## zinc-blende ZnS in F-43m, Na on Zn's site next to a vacancy of Zn
HSE06 results
remark: Na_Zn–v_Zn can rearrange into a lower defect
charge-state transition level (3-/-) referenced to the VBM: 1.86 eV
charge-state transition level (3-/-) under the CBM: 1.51 eV

## corundum (Al2O3), Cu_{i}-N_{O} pair
HSE06 results
remark: N_O–Cu_i(+5) may not be converged
charge-state transition level (3+/5+) referenced to the VBM: 0.14 eV
charge-state transition level (3+/5+) under the CBM: 7.97 eV

## m-HfO2, Si_{Hf}-Al_{Hf} pair
HSE06 results
acceptor ionization energy (-/0): 1.00 eV
charge-state transition level (-/0) under the CBM: 4.69 eV

## hexagonal Li2O2 in P63/mmc, #194, C_{O}
r²SCAN with HSE06 band edges results
remark: further charges may be stable
charge-state transition level (0/+) referenced to the VBM: 1.12 eV
donor ionization energy (0/+): 3.31 eV
charge-state transition level (2-/0) referenced to the VBM: 1.15 eV
charge-state transition level (2-/0) under the CBM: 3.29 eV

## ordered AgGa0.5Al0.5Te2 in I-4, #82, Si_{Ga}
r²SCAN+rVV10 with HSE06 band edges results
remark: further charges may be stable
charge-state transition level (-/+) referenced to the VBM: 1.22 eV
charge-state transition level (-/+) under the CBM: 0.42 eV

## Si2(CN2)N2 in Aea2, Zr on C's site
r²SCAN with HSE06 band edges results
remark: further charges may be stable
charge-state transition level (+/2+) referenced to the VBM: 0.43 eV
charge-state transition level (+/2+) under the CBM: 5.35 eV
charge-state transition level (0/+) referenced to the VBM: 1.90 eV
donor ionization energy (0/+): 3.88 eV

## Li3DySb2 in P-3m1, #164, Mg_{Li}, crystallographic site 2d, x/a = 1/3, y/b = 2/3, z/c = 0.15
HSE06 results
remark: 4f levels left out
charge-state transition level (0/+) referenced to the VBM: 0.12 eV
donor ionization energy (0/+): 0.00 eV

## cubic Sc2O3 in Ia-3, Mg on Sc's site next to Si on Sc's site
HSE06 results
charge-state transition level (+/2+) referenced to the VBM: 0.71 eV
charge-state transition level (+/2+) under the CBM: 4.99 eV
charge-state transition level (0/+) referenced to the VBM: 1.05 eV
donor ionization energy (0/+): 4.64 eV
charge-state transition level (2-/0) referenced to the VBM: 5.25 eV
charge-state transition level (2-/0) under the CBM: 0.44 eV

## 2H-WS2 in P63/mmc, N on S's site next to a vacancy of S
r2SCAN results
charge-state transition level (0/+) referenced to the VBM: 0.17 eV
acceptor ionization energy (-/0): 0.29 eV

## Cs3Tb2DyS6 in C2/m, #12, F_{S}, atomic position 4i: 0.23, 0, 0.68
HSE06 results
remark: 4f levels left out
charge-state transition level (0/+) referenced to the VBM: 2.95 eV
donor ionization energy (0/+): 0.05 eV

## Cu2MgGeTe4 in I-42m, #121, V_{Cu}
DD-RSH-CAM results
acceptor ionization energy (-/0): 0.05 eV
charge-state transition level (-/0) under the CBM: 1.05 eV

## 2H-MoS2, Cl_{S}
r2SCAN results
charge-state transition level (0/+) referenced to the VBM: 0.69 eV

## ordered Ge0.4375Si0.5625 in Pm, #6, Ga_{Ge}, on the 1a site, fractional coordinates 0.63, 0, 0.63
HSE06 results
acceptor ionization energy (-/0): 0.02 eV
charge-state transition level (-/0) under the CBM: 0.97 eV

## BaAs2 in Pc, #7, O_{As}, on the 2a site, fractional coordinates 0.9, 0.35, 0.71
DD-RSH-CAM results
charge-state transition level (-/+) referenced to the VBM: 0.26 eV
charge-state transition level (-/+) under the CBM: 0.53 eV

## BaIn2O4 in P21/c, #14, K_{Ba}, 4e Wyckoff site, (x, y, z) = (0.08, 0.24, 0.44)
r²SCAN with HSE06 band edges results
acceptor ionization energy (-/0): 0.72 eV
charge-state transition level (-/0) under the CBM: 1.99 eV

## monoclinic ZrO2, Y_{Zr}-Mg_{Zr} pair
PBE0 results
remark: the host may rearrange around Mg_Zr–Y_Zr(+1)
charge-state transition level (0/+) referenced to the VBM: 1.11 eV

## BaP4Te2 in Pnma, #62, H_{i}
r²SCAN+rVV10 with HSE06 band edges results
remark: further charges may be stable
charge-state transition level (-/+) referenced to the VBM: 0.97 eV
charge-state transition level (-/+) under the CBM: 0.74 eV

## MgCd3O4 in P-43m, Mg on Cd's site
r²SCAN with HSE06 band edges results
charge-state transition level (0/+) referenced to the VBM: 0.07 eV
donor ionization energy (0/+): 1.76 eV

## Rb2Li2SiO4 in P-1, #2, N_{O}, atomic position 2i: 0.14, 0.36, 0.61
r²SCAN with HSE06 band edges results
charge-state transition level (+/2+) referenced to the VBM: 0.37 eV
charge-state transition level (+/2+) under the CBM: 5.36 eV
charge-state transition level (0/+) referenced to the VBM: 0.77 eV
donor ionization energy (0/+): 4.96 eV
acceptor ionization energy (-/0): 2.91 eV
charge-state transition level (-/0) under the CBM: 2.81 eV

## K4SnO4 in P-1, #2, V_{O}, atomic position 2i: 0.03, 0.8, 0.88
HSE06 results
remark: further charges may be stable
charge-state transition level (0/2+) referenced to the VBM: 2.31 eV
charge-state transition level (0/2+) under the CBM: 1.70 eV

## Ca2BiO2(AsO4) in Cmc21, #36, Sn_{Bi}
r²SCAN with HSE06 band edges results
charge-state transition level (0/+) referenced to the VBM: 2.03 eV
donor ionization energy (0/+): 2.50 eV
acceptor ionization energy (-/0): 2.39 eV
charge-state transition level (-/0) under the CBM: 2.14 eV

## Ca4SiN4 in P21/c, #14, S_{N}, 4e Wyckoff site, (x, y, z) = (0.4, 0.53, 0.6)
HSE06 results
charge-state transition level (0/+) referenced to the VBM: 2.43 eV
donor ionization energy (0/+): 0.03 eV

## Y2Si2O7 in P21/m, interstitial H
DD-RSH-CAM results
charge-state transition level (-/+) referenced to the VBM: 5.75 eV
charge-state transition level (-/+) under the CBM: 3.31 eV

## La4SiO8 in Pnma, Cr on La's site, site 4c at 0.01 0.25 0.01
HSE06 results
charge-state transition level (2+/3+) referenced to the VBM: 0.42 eV
charge-state transition level (2+/3+) under the CBM: 5.28 eV
charge-state transition level (+/2+) referenced to the VBM: 1.52 eV
charge-state transition level (+/2+) under the CBM: 4.18 eV
charge-state transition level (0/+) referenced to the VBM: 2.45 eV
donor ionization energy (0/+): 3.25 eV